At the GGA-PBEsol level, Sb-site Ge in B3 aluminium antimonide (charge state -1) shows an on-site IFC of Ge (isotropic) of 9.5 eV/Å².
According to HSE06, Al-site Ge in zincblende aluminium arsenide [F4̄3m, cubic] (charge state +1) has an on-site IFC of Ge (isotropic) of 12.0 eV/Å².